- NaZnVF6 [P-31c]: HSE06 calculated electronic band gap 3.67 eV